{"formula": "K₂ScPaSe₄", "sg": "P2/m, no. 10", "xc": "r²SCAN+rVV10", "electrons per atom (filled shells, K 3p)": 6.0, "band centre from the Fermi level (filled shells, K 3p) [eV]": -15.35, "electrons per atom (filled shells, Sc 3d)": 1.7, "electrons per atom (filled shells, Pa 6d)": 2.6, "electrons per atom (filled shells, Pa 5f)": 1.8, "band centre from the Fermi level (filled shells, Pa 5f) [eV]": -1.19}
{"formula": "RbK₂CdBr₅", "sg": "I4/mcm, no. 140", "xc": "r²SCAN+rVV10", "electrons per atom (filled shells, Rb 4p)": 6.0, "band centre from the valence band top (filled shells, Rb 4p) [eV]": -9.69, "electrons per atom (filled shells, K 3p)": 6.0, "band centre from the valence band top (filled shells, K 3p) [eV]": -12.46, "electrons per atom (filled shells, Cd 4d)": 10, "band centre from the valence band top (filled shells, Cd 4d) [eV]": -7.74}
{"formula": "SrOs₄Sb₁₂", "sg": "Im3̄, no. 204", "xc": "r2SCAN", "electrons per atom (filled shells, Os 5d)": 7.4, "band centre from the Fermi level (filled shells, Os 5d) [eV]": -1.88, "electrons per atom (filled shells, Sb 5s)": 1.7, "band centre from the Fermi level (filled shells, Sb 5s) [eV]": -9.04, "electrons per atom (filled shells, Sb 5p)": 3.3, "band centre from the Fermi level (filled shells, Sb 5p) [eV]": -2.80}
{"formula": "La₂Rh₂Ga", "sg": "Immm, no. 71", "xc": "r2SCAN", "electrons per atom (filled shells, Ga 4s)": 1.2, "band centre from the Fermi level (filled shells, Ga 4s) [eV]": -6.74, "electrons per atom (filled shells, Ga 4p)": 2.0, "band centre from the Fermi level (filled shells, Ga 4p) [eV]": -2.46}
{"formula": "UPd2Ga", "sg": "Pnma", "xc": "r2SCAN", "electrons per atom (filled shells, Ga 4s)": 1.1, "band centre from the Fermi level (filled shells, Ga 4s) [eV]": -6.96, "electrons per atom (filled shells, Ga 4p)": 2.1, "band centre from the Fermi level (filled shells, Ga 4p) [eV]": -2.95}
{"formula": "La₆NiIn₂", "sg": "P6̄2m, no. 189", "xc": "r2SCAN", "electrons per atom (filled shells, In 5s)": 1.2, "band centre from the Fermi level (filled shells, In 5s) [eV]": -5.23, "electrons per atom (filled shells, In 5p)": 2.1, "band centre from the Fermi level (filled shells, In 5p) [eV]": -1.24}
{"formula": "Hg₃VO₂F₆", "sg": "C2/m, no. 12", "xc": "r²SCAN+U+rVV10", "electrons per atom (filled shells, F 2p)": 5.6, "band centre from the valence band top (filled shells, F 2p) [eV]": -4.15}
{"formula": "CsUP3O11", "sg": "P21/c", "xc": "r2SCAN", "electrons per atom (filled shells, P 3p)": 1.1, "band centre from the valence band top (filled shells, P 3p) [eV]": -5.66, "electrons per atom (filled shells, O 2p)": 4.8, "band centre from the valence band top (filled shells, O 2p) [eV]": -2.73}
{"formula": "C16H20MnN6O8", "sg": "P-1", "xc": "r²SCAN+rVV10", "electrons per atom (filled shells, N 2p)": 3.3, "band centre from the valence band top (filled shells, N 2p) [eV]": -5.67, "electrons per atom (filled shells, H 1s)": 0.5, "band centre from the valence band top (filled shells, H 1s) [eV]": -7.28}
{"formula": "Ta₆NbCo₆", "sg": "R3̄m, no. 166", "xc": "r2SCAN", "electrons per atom (filled shells, Ta 5d)": 4.1, "band centre from the Fermi level (filled shells, Ta 5d) [eV]": -2.44, "electrons per atom (filled shells, Nb 4d)": 4.5, "band centre from the Fermi level (filled shells, Nb 4d) [eV]": -2.81, "electrons per atom (filled shells, Co 3d)": 7.8, "band centre from the Fermi level (filled shells, Co 3d) [eV]": -2.21}
{"formula": "Ca₄As₂N", "sg": "I4/mmm, no. 139", "xc": "r2SCAN", "electrons per atom (filled shells, As 4s)": 1.8, "band centre from the Fermi level (filled shells, As 4s) [eV]": -9.15, "electrons per atom (filled shells, As 4p)": 4.8, "band centre from the Fermi level (filled shells, As 4p) [eV]": -0.96, "electrons per atom (filled shells, N 2p)": 4.8, "band centre from the Fermi level (filled shells, N 2p) [eV]": -1.19}
{"formula": "Mg3Cu4Zn2", "sg": "C2/m", "xc": "r2SCAN", "electrons per atom (filled shells, Cu 3d)": 9.8, "band centre from the Fermi level (filled shells, Cu 3d) [eV]": -3.20, "electrons per atom (filled shells, Zn 3d)": 10, "band centre from the Fermi level (filled shells, Zn 3d) [eV]": -7.58}